LDA run on Ru2Ir3Zn (space group P4/mmm), Mn substituting for Ru, 25% Mn finished: near-Fermi-level density of states (DOS, window half-width ≈ 0.4 eV) = 0.818 states/eV per atom, electron spin polarization in an energy window around E_F = 6.73 %, cell spin magnetic moment = 1.145 μ_B, maximum site-projected spin moment = 1.592 μ_B
MACE-MPA-0 (machine-learned potential) run on AlB3P3As (space group Pm), neutral boron vacancy defect (next to 4 P), 32-atom cell, from the pure elements finished: ΔE_f = 1.62 eV